Simulation summary

## α-cristobalite SiO2(101) (4.9 single silanols per nm²) with adsorbed BCl3, intact molecule, surface coverage 0.61 nm^-2
HSE06-D3//r²SCAN+rVV10 results
remark: the same calculation in r2SCAN+rVV10 missed its lab check
adsorption energy, negative when adsorption is favourable: -0.74 eV

## Cl-covered Ru(0001) (1.0 Cl atoms per nm² on the terrace), etch step *RuOCl + *Cl → RuOCl2(g) (the Ru is an adatom, and takes Cl from the terrace), periodic surface cell, 1.01 nm² in area
rev-vdW-DF2//r²SCAN+rVV10 results
remark: not checked against measurements; a higher saddle may lie on the way; its electronic state is in doubt; the open-shell product is less sure
Ea,overall (largest rise from any state to a later one, incl. desorption): 5.63 eV

## the gas-phase oxidative addition Pt(CH3)2(CO) + Si2H6 → Pt(SiH3)2(CH3)2(CO)
ωB97X-D3(BJ) results
remark: a species has a lower, rearranged form; the bond is only partly broken in the product
Hirshfeld charge of the platinum atom in the product: 0.30 e

## the gas-phase reaction MoF3(OH)2 → MoF3(OH) + OH
a collision-limit estimate on r²SCAN-D4//PBE0-D3(BJ) results
remark: not checked against measurements
log10(k∞,max/s⁻¹) at 200 °C: -20.7
log10(k∞,max/s⁻¹) at 300 °C: -13.8
log10(k∞,max/s⁻¹) at 400 °C: -9.0

## the reaction SiH4* + Cl* → SiH3* + HCl* on Si-terminated ZrSi2(021) (axes c < a < b)
harmonic transition-state theory on optB88-vdW//rev-vdW-DF2 results
remark: the same calculation in rev-vdW-DF2 missed its lab check on barriers; probably too high; only an estimate, as no saddle converged
log10 of the forward rate constant in site⁻¹ s⁻¹ at 200 °C and unit coverages: -3.1
log10 of the forward rate constant in site⁻¹ s⁻¹ at 300 °C and unit coverages: -0.3
log10 of the forward rate constant in site⁻¹ s⁻¹ at 400 °C and unit coverages: 1.6
log10 kb (s⁻¹ per site, unit coverages) at 300 °C: 5.9

## Mo_3 on Cl-terminated Si(100)-(2×1), one Cl per dimer atom, lowest-energy configuration found, surface reaction allowed
GGA-PBEsol results
remark: the same calculation in r2SCAN+rVV10 missed its lab check; it reacts with the surface, and a lower structure may well be missing
energy per atom relative to the bulk metal: 1.57 eV
per-atom atomisation energy of the adsorbed cluster into gas-phase atoms, leaving the clean slab: 5.55 eV

## transition state of the gas-phase ligand exchange MoH2Cp2 + AlH3 → MoH3Cp + AlH2Cp, singlet channel, step 2 out of 2
ωB97X-D3(BJ) results
length of the Mo–C bond that is cleaved in the reaction: 2.23 angstrom
Mo-C MBO (bond broken on reaction): 2.44
length of the Al–H bond that is cleaved in the reaction: 1.92 angstrom
Al-H MBO (bond broken on reaction): 0.24
Mo-H bond distance (bond that forms during the reaction): 1.69 angstrom
Mo-H Mayer bond order (bond formed by the reaction): 0.66

## single Mo adatom on uncoated MgO(100), non-reacted adsorption configuration
HSE06+D3(BJ)//r²SCAN+rVV10 results
remark: the same calculation in r2SCAN+rVV10 missed its lab check
energy gain on adsorption of an isolated atom, E(slab) + E(free atom) − E(adatom/slab): 0.84 eV

## amorphous In-Ga-Zn-O (In:Ga:Zn = 5:1:3), O atom (neighbours Ga at 1.88 Å (which has 5 O), Zn at 1.90 Å (3 O), In at 2.22 Å (6 O), In at 2.51 Å (6 O); 3.14 Å from the defect) at an O vacancy holding one H (charge +1; as H on metal; the missing O was bonded to 1 Ga and 2 Zn; nearest metals Ga at 1.8 Å, Zn at 2.0 Å, Zn at 2.3 Å, Zn at 2.9 Å and Zn at 3.2 Å)
LAK on r²SCAN geometries results
remark: such values missed their lab check; a learned potential made the glass
¹⁷O NMR quadrupolar coupling parameter C_Q: 2.92 MHz
electric field gradient asymmetry parameter: 0.28

## InGaZnO4 quenched into the amorphous state at 3 K ps⁻¹, Ga atom (bonded to 4 O; 2.97 Å from the defect) at an O vacancy (charge 0; the missing O was bonded to 2 In and 1 Zn; nearest metals In at 1.8 Å, In at 1.9 Å, Zn at 2.0 Å, Ga at 3.0 Å and Zn at 3.4 Å)
r2SCAN meta-GGA results
remark: not checked against measurements; a learned potential made the glass; with the core hole its sign may differ
Ga 1s XPS binding energy shift (initial-state approximation) referenced to the mean of all Ga sites in the defect-free film: 0.51 eV
Ga 1s BE shift (initial state only, same atom, defective minus pristine): 0.29 eV

## α-Ga2O3, H in an interstitial position, +1 charge state, 1 × 10²⁰ defects per cm³, excluding phonon scattering by free carriers
r²SCAN + T-matrix and Boltzmann transport results
remark: this method missed its lab check on dopants that give free carriers; the defect's scattering is probably a little low
mean phonon-defect scattering rate τ⁻¹ at 1.5 THz from the force-constant perturbation VK alone: 0.64 ns⁻¹
mean phonon-defect scattering rate τ⁻¹ at 2 THz from the force-constant perturbation VK alone: 2.4 ns⁻¹
mean phonon-defect scattering rate τ⁻¹ at 3 THz from the force-constant perturbation VK alone: 27 ns⁻¹
mean phonon-defect scattering rate τ⁻¹ at 4 THz from the force-constant perturbation VK alone: 47 ns⁻¹
mean phonon-defect scattering rate τ⁻¹ at 6 THz from the force-constant perturbation VK alone: 39 ns⁻¹
mean phonon-defect scattering rate τ⁻¹ at 8 THz from the force-constant perturbation VK alone: 79 ns⁻¹

## gas-phase dissociative electron attachment e⁻ + 1-C4H8 → CH2CHCH2CH2 + H⁻, parent molecule: 1-butene
r²SCAN-D4//ωB97X-D3(BJ) results
remark: not checked against measurements
thermochemical threshold Eth(0 K): 3.40 eV